First-principles data

initially bare Si0.5Ge0.5(100)-p(2×2) with buckled dimers after adsorption of 1.6 O per nm², surface area of 1.23 nm² per cell / r²SCAN+rVV10 (remark: a rebuilt layer, which a real surface needn't reach; one random arrangement of the alloy; this method missed its lab check on level shifts) / shift of the vacuum level from the unmodified surface (against the potential deep in the slab): 0.17 eV
fluorinated bixbyite Y2O3(111), with 3.1 bridging F per nm², after adsorbing 1.0 HF per nm², 1.94 nm² cell / r²SCAN+rVV10 / shift of the vacuum level from the unmodified surface (against the potential deep in the slab): -0.30 eV
originally pristine β-phase Si3N4(10-10) surface that has adsorbed 1.5 HBr per square nanometer, surface area of 1.32 nm² per cell / RPBE//r²SCAN+rVV10 (remark: a rebuilt layer, which a real surface needn't reach) / shift of the vacuum level from the unmodified surface (against the potential deep in the slab): -0.41 eV
(2×1)-reconstructed Ge(100) with one H on every dimer atom after H→Cl exchange of 6.3 per nm², surface area of 1.28 nm² per cell / HSE06//r²SCAN+rVV10 (remark: r2SCAN+rVV10 missed its lab check on level shifts) / shift of the vacuum level from the unmodified surface (against the potential deep in the slab): 1.67 eV
initially bare rutile SnO2(110), after replacing 7.0 O per nm² by S, 1.29 nm² cell / r²SCAN+rVV10 (remark: sensitive to the slab's thickness) / shift of the vacuum level from the unmodified surface (against the potential deep in the slab): -0.53 eV
Br-substituted TiO2-terminated tetragonal SrTiO3(001), initially bare, with 2.5 O per nm² each swapped for 2 Br, surface area of 1.21 nm² per cell / HSE06//r²SCAN+rVV10 (remark: a rebuilt layer, which a real surface needn't reach) / shift of the vacuum level from the unmodified surface (against the potential deep in the slab): 1.57 eV
GaN(10-10) passivated by one OH on each outermost Ga and one H on each outermost N, after replacing 2.0 OH per nm² by F, surface area of 0.99 nm² per cell / HSE06//r²SCAN+rVV10 / shift of the vacuum level from the unmodified surface (against the potential deep in the slab): 0.48 eV
MgO(111), fluorinated (13.1 μ-F per nm²), with 2.2 HF adsorbed per nm², surface area of 0.92 nm² per cell / RPBE//r²SCAN+rVV10 / shift of the vacuum level from the unmodified surface (against the potential deep in the slab): 0.57 eV
fluorinated anatase TiO2(001), with 4.7 terminal F per nm², after replacing 0.8 O per nm² by 2 F each, 1.28 nm² cell / HSE06//r²SCAN+rVV10 (remark: a rebuilt layer, which a real surface needn't reach) / shift of the vacuum level from the unmodified surface (against the potential deep in the slab): 0.05 eV
amorphous Si2N2O with 1.7 NH2, 3.4 OH and 3.4 NH per nm², after adsorbing 3.4 HCl per nm², 1.18 nm² cell / HSE06//r²SCAN+rVV10 (remark: a rebuilt layer, which a real surface needn't reach; one patch of a glass that a learned potential made; the starting surface has a lower form) / shift of the vacuum level from the unmodified surface (against the potential deep in the slab): 0.85 eV
Br-covered 4H-SiC(11-20) (bare starting surface, 1.9 Br nm⁻²), surface area of 1.07 nm² per cell / r²SCAN+rVV10 (remark: this method missed its lab check on level shifts) / shift of the vacuum level from the unmodified surface (against the potential deep in the slab): 0.04 eV
initially bare diamond(100), with symmetric dimers (2×1), after adsorbing 7.9 HF per nm², surface area of 1.01 nm² per cell / r²SCAN+rVV10 (remark: r2SCAN+rVV10's magnetism here may be an artefact; this method missed its lab check on level shifts) / shift of the vacuum level from the unmodified surface (against the potential deep in the slab): -0.28 eV